First-principles data

| crystal | case | method | remark | core-level Hf 4f7/2 binding energy (from the vacuum level of the adsorbate-free surface, calibrated to one measured line) [eV] |
|---|---|---|---|---|
| hydroxylated monoclinic HfO2(-111), with 2.3 terminal OH and 2.3 bridging OH per nm² | surface Hf atom (bonded to 6 O, and to O of the adsorbate; 1.8 Å below the adsorbate-free surface's top heavy atom) beside the adsorbed product of the step O-Ta(NtBu)(NEt2)2* + H2O → O-Ta(NtBu)(NEt2)(OH)* + HNEt2 (earlier: Ta(NtBu)(NEt2)3 binds at O-H and loses NEt2 as HNEt2), coverage 0.76 per nm² | r2SCAN ΔSCF on r2SCAN+rVV10 geometries | its lab check passed, but had no case like this; its calibration, in a metal, may not carry over; the product may have lower forms; less sure for a transition metal in a compound | 21.42 |